Computed values

Compound  Symmetry  System  Functional  Result
TaW7  R-3m  neutral W vacancy (site 3 of 3), 32-atom cell  r2SCAN+SOC  electronic density of states near the Fermi level (within about 0.4 eV) 0.418 states/eV per atom
Sr2Cu4GaSn3  P-4m2  -  rev-vdW-DF2  electronic density of states near the Fermi level (within about 0.4 eV) 0.424 states/eV per atom
ordered Hf0.25Zr0.25Ti0.5N  R-3m, No. 166  Ta on the Hf site, 1 in 4  r²SCAN  electronic density of states near the Fermi level (within about 0.4 eV) 0.383 states/eV per atom
Au2In3  P-3m1, No. 164  -  r2SCAN+SOC  electronic density of states near the Fermi level (within about 0.4 eV) 0.352 states/eV per atom
Cr2InSe4  I41/amd, No. 141  Cd on the In site, 1 in 4  AM05  electronic density of states near the Fermi level (within about 0.4 eV) 0.324 states/eV per atom; electron spin polarization in an energy window around EF 36.18 %; total spin magnetic moment of the cell 25.54 μB; maximum spin magnetic moment on a single atom 3.154 μB
PdTe2  Pnma  -  SG4  electronic density of states near the Fermi level (within about 0.4 eV) 0.459 states/eV per atom
Sc4CN  P2/m, No. 10  -  vdW-DF-C09  electronic density of states near the Fermi level (within about 0.4 eV) 0.797 states/eV per atom
AgInSe2  R-3m  Bi substituting for Se, 1 in 26  LDA  electronic density of states near the Fermi level (within about 0.4 eV) 0.342 states/eV per atom
Pd9Al2Bi  P4/mmm, No. 123  -  HSE06  electronic density of states near the Fermi level (within about 0.4 eV) 0.411 states/eV per atom
VSnO2  R-3m, No. 166  -  rMGGAC  electronic density of states near the Fermi level (within about 0.4 eV) 0.238 states/eV per atom; electron spin polarization in an energy window around EF 62.56 %; maximum spin magnetic moment on a single atom 1.867 μB
IrNi6Cu  P4/mmm  Zn substituting for Ir, 1 in 4  PBEsol  electronic density of states near the Fermi level (within about 0.4 eV) 1.441 states/eV per atom; electron spin polarization in an energy window around EF -23.92 %; total spin magnetic moment of the cell 9.746 μB; maximum spin magnetic moment on a single atom 0.466 μB
Lu5Si3O  Fmmm, No. 69  neutral Lu-site vacancy (17-fold site), 36-atom cell  r2SCAN+D4  electronic density of states near the Fermi level (within about 0.4 eV) 0.423 states/eV per atom